First-principles data

| formula | system | method | remark | result |
|---|---|---|---|---|
| H-covered Si(110) with one adatom bound to each topmost Si | etch step Br2(g) → Br (held as an anion, near the surface but with no covalent bond to it) + Br (on the site's own Si and its neighbour Si), with the surface's Si-Si (the named bond) parted (the first reaction of Br2 near the Si-Si chain bond of (*Si)(*SiH)SiBr2; once the site has reacted with 1 HBr), supercell cross-section 1.25 nm² | HSE06-D3(BJ)//r2SCAN+rVV10 | its k-points omit Γ, so the gap may be too wide | calculated thin-slab energy gap before the reaction step, taking surface states into account 2.43 eV; vacuum-referenced highest occupied eigenvalue of the slab prior to the step -5.82 eV; slab LUMO energy vs. vacuum before the reaction step -3.39 eV; calculated band gap of the thin slab at the transition state, including surface states 1.59 eV; calculated E_gap (thin slab, incl. surface states, products adsorbed) 1.97 eV |
| α-cristobalite SiO2(101) at a hydroxyl coverage of 4.9 nm⁻² (one OH per silanol Si) | reaction O-AlMe2* + H2 → O-AlHMe* + CH4 (co-reactant's ligand exchange; following O-H* + AlMe3 → O-AlMe2* + CH4; the grafted Al is bonded to one O and one OH of the surface), slab area 1.63 nm² per cell | HSE06-D3(BJ)//r2SCAN+rVV10 | - | calculated E_LUMO − E_HOMO of the thin slab before the step (surface states counted) 5.93 eV; position of the slab's highest filled level on the vacuum scale prior to the reaction step -7.30 eV; energy of the slab's lowest unoccupied state relative to the vacuum level before reaction -1.37 eV; calculated thin-slab band gap including surface states at the transition state 5.80 eV; calculated E_gap (thin slab, incl. surface states, after reaction, any gas product removed) 6.16 eV; top of the slab's occupied states referenced to vacuum after the step once any gaseous product has left -7.53 eV |
| (10-10) face of AlN with all outermost Al singly NH2-terminated and all outermost N singly H-terminated | reaction N-H* + ZrCl4 → N-ZrCl3* + HCl (first ligand exchange), slab area 0.93 nm² per cell | HSE06-D3(BJ)//r2SCAN+rVV10 | other bonds change too | calculated E_gap (thin slab, incl. surface states, after reaction, any gas product removed) 4.56 eV; top of the slab's occupied states referenced to vacuum after the step once any gaseous product has left -7.29 eV; E_LUMO − E_vac of the slab after reaction, with any gaseous byproduct removed -2.73 eV |
| chlorinated α-Al2O3(0001), 5.1 Cl (terminal) and 5.1 OH (bridging) per square nanometre | reaction O-H* + AlCl3 → O-AlCl2* + HCl (first ligand exchange), slab area 1.37 nm² per cell | HSE06-D3(BJ)//r2SCAN+rVV10 | - | calculated E_LUMO − E_HOMO of the thin slab before the step (surface states counted) 6.88 eV; position of the slab's highest filled level on the vacuum scale prior to the reaction step -9.46 eV; energy of the slab's lowest unoccupied state relative to the vacuum level before reaction -2.58 eV; calculated E_gap (thin slab, incl. surface states, after reaction, any gas product removed) 6.34 eV; top of the slab's occupied states referenced to vacuum after the step once any gaseous product has left -8.69 eV; E_LUMO − E_vac of the slab after reaction, with any gaseous byproduct removed -2.35 eV |
| β-Si3N4(0001) with a mixed termination of 6.0 NH2 nm⁻² and 6.0 NH nm⁻² | etch step (*N)2(*NH)Ti(NH2) + HF(g) → (*N)2(*NH)TiF + NH3(g) (HF replacing NH2; Ti in place of the reacting Si atom), supercell cross-section 1.50 nm² | HSE06-D3(BJ)//r2SCAN+rVV10 | the saddle covers only a later part of the step | calculated band gap of the thin slab at the transition state, including surface states 3.79 eV |